According to DFT-HSE06, lead(II) phosphate (111̄) (#15) (outermost layer O, subsurface PbO₃, from the bulk band edges) has an electron affinity of 2.86 eV.

At the DFT-HSE06 level, CsDyMo₂O₈ (101) (#13) (outermost layer O, subsurface O and 2 O, from the bulk band edges) (remark: 4f levels left out) shows an electron affinity of 3.58 eV.

At the DFT-HSE06 level, ordered CuAlSe₀.₅S₁.₅ (110) (#5) (outermost layer Se, subsurface Al, from the bulk band edges) shows an electron affinity of 3.38 eV.

According to DFT-HSE06, the (001) surface of Ca2GaMoO6 (P21/c) (ending in 2 O over GaMo, from the bulk band edges) has an electron affinity of 3.64 eV.

According to r2SCAN+U, BaY₂CoO₅ (100) (#62) (outermost layer 2 O, subsurface Y, from the bulk band edges) has an electron affinity of 1.41 eV.

At the DFT-r2SCAN level, the (101) surface of Ca4P2O (I4/mmm) (ending in CaO over Ca, from the bulk band edges) shows an electron affinity of 1.00 eV.

In experiments on SiO2 (amorphous), the electron affinity is 0.9 eV (300 K, approximate). At the DFT-r2SCAN level, silica (110) (#20) (outermost layer O, subsurface Si, from the bulk band edges) shows an electron affinity of 3.07 eV.

At the DFT-HSE06 level, AgGaGeSe₄ (110) (#82) (outermost layer Se, subsurface Ge, from the bulk band edges) shows an electron affinity of 4.14 eV.

According to DFT-r2SCAN, thorium titanate (111) (#15) (outermost layer O, subsurface O and TiO₂, from the bulk band edges) has an electron affinity of 3.59 eV.

At the DFT-HSE06 level, silver chromium thiophosphate (100) (#13) (outermost layer S, subsurface 2 S, from the bulk band edges) shows an electron affinity of 4.34 eV.

At the DFT-r2SCAN level, Ba₂Re₆S₁₁ (101̄4) (#167) (outermost layer S, subsurface S, Re and S, from the bulk band edges) shows an electron affinity of 2.96 eV.

At the DFT-r2SCAN level, δ′-strontium metasilicate (100) (#14) (outermost layer O, subsurface O and Si, from the bulk band edges) shows an electron affinity of 1.80 eV.